Calculated properties

| Compound | System | Functional | Remark | Result |
|---|---|---|---|---|
| HF-induced Si–Si bond scission in the silicon model cluster SiF3–SiH(SiH3)2 in the aqueous phase | explicit solvation by 3 further H2O, 1 mol dm⁻³ etchant, by an associative mechanism | ωB97M-V/SMD//B3LYP-D4 | this method missed its lab check; no saddle was found, so a constrained structure stands in for it | G(TS3) − G(separated reactants) at 25 °C for forming the Si–O bond with 2 H transfers 81.1 kJ mol⁻¹ |
| the aqueous cleavage of the Si-O bond of Si(CH3)(OH)2-OSi(OH)3 (a cluster model of a low-k organosilicate) by HF with HCl | 3 further explicit waters, etchant at 1 mol/L, its parts already together, associative path | ωB97M-V/C-PCM//B3LYP-D4 | this method missed its lab check; in ωB97M-V/SMD it lies below a neighboring minimum, so is no barrier from that side | G(TS3, Si-O breaking + H transfer) − G(separated reactants) at 25 °C 29.6 kJ mol⁻¹ |
| OH⁻ + N(CH3)4⁺ cleavage of GeH3-H at its Ge-H bond in water | microsolvated by 3 additional H2O, c(preassociated etchant) = 1 mol/L, associative path | PBE0-D3(BJ)/SMD//B3LYP-D4 | this method missed its lab check; a structure keeps a stray imaginary mode | ΔG(separated reactants → H-transfer TS3) at 25 °C 103.4 kJ mol⁻¹ |
| the aqueous cleavage of the Si-O bond of Si(OH)2F-OH by H3PO4 with H3O⁺ | 3 further explicit waters, etchant at 1 mol/L, its parts already together, associative path | ωB97M-V/SMD//B3LYP-D4 | this method missed its lab check | G(TS3, Si-O breaking) − ΣG(isolated reactants) at 25 °C 47.7 kJ mol⁻¹; relative free energy of the product complex (PC) at 25 °C, with the sum of the isolated reactants set to zero 23.2 kJ mol⁻¹ |